First-principles data

| Crystal | Symmetry | System | Theory | Remark | Energy relative to the ordered Cm structure [meV/atom] |
|---|---|---|---|---|---|
| triclinic InAl4AsPSb3 | P1, no. 1 | P1 order with 60% unlike pairs | r²SCAN | - | 0.420 |
| monoclinic Ag2CdGeS3Te | Pc, no. 7 | - | HSE | - | -1.479 |
| Cd2Zn2Hg2S3Se3 | P1 | P1 order with 56% unlike pairs | Stillinger-Weber (force field) | - | -0.214 |
| triclinic Pd2Au5AgHg | P-1, no. 2 | P-1 order with 100% unlike pairs | DFT-LDA | doubtful: it includes the strain energy of another functional's geometry | -0.934 |
| CaZn3O4 | P1 | P1 order with 42% unlike pairs | r2SCAN+rVV10 | doubtful: it includes the strain energy of another functional's geometry | 0.024 |
| orthorhombic Cu3AsS3Se | Aem2, no. 39 | - | vdW-DF2 | doubtful: it includes the strain energy of another functional's geometry | 0.122 |
| monoclinic Pt3AgAu | Cm, no. 8 | R3m order | DFT-LDA | doubtful: it includes the strain energy of another functional's geometry | 11.65 |
| orthorhombic K3NbO2SeS | Cmm2, no. 35 | - | HSE | - | 1.828 |
| triclinic AgCd2AlSe4 | P1, no. 1 | P1 order with 54% unlike pairs | PET-OMat-S (machine-learned potential) | - | 9.588 |
| trigonal HfZrS2Se2 | P3m1, no. 156 | - | rVV10 | - | 0.034 |
| triclinic Li2HgGeS3Se | P1, no. 1 | P1 order with 67% unlike pairs | HSE | - | 2.830 |
| triclinic Sr2BiSbO2S3 | P-1, no. 2 | P-1 order with 80% unlike pairs | LC-ωPBE | doubtful: it includes the strain energy of another functional's geometry | -1.495 |
| triclinic ordered Na0.25Li0.75O | P1, no. 1 | P1 order | RPA@r2SCAN | doubtful: it includes the strain energy of another functional's geometry | -25.24 |
| Sc2Al3SiGe | P-1 | P-1 order with 100% unlike pairs | OFR2 | doubtful: it includes the strain energy of another functional's geometry | 0.630 |
| triclinic Ga2Te2ClBr | P1, no. 1 | P1 order | HSE06+D3(BJ) | doubtful: it includes the strain energy of another functional's geometry | 0.902 |
| monoclinic ordered Hf0.25Zr0.75Si2 | Cm, no. 8 | Imm2 order | BEEF-vdW | doubtful: it includes the strain energy of another functional's geometry | -0.040 |
| monoclinic Pt10NiPd | P2/m, no. 10 | - | r²SCAN | doubtful: the cells may differ in a second way, such as a distortion that only some of them made, so their differences needn't come from the stated change | 4.923 |
| monoclinic SrLaO4 | C2/m, no. 12 | C2/m order with 54% unlike pairs | DFT-LDA | doubtful: it includes the strain energy of another functional's geometry | -12.04 |
| ZrTi2Pt2NiGe3 | Imm2 | - | PET-OMat-S+D3(BJ) (machine-learned potential) | - | -4.318 |
| triclinic Y4N2STeSe | P-1, no. 2 | P-1 order with 60% unlike pairs | vdW-DF3-opt2 | doubtful: it includes the strain energy of another functional's geometry | 5.769 |
| triclinic ordered GeSe0.25S0.75 | P1, no. 1 | - | r2SCAN+rVV10 | - | -0.624 |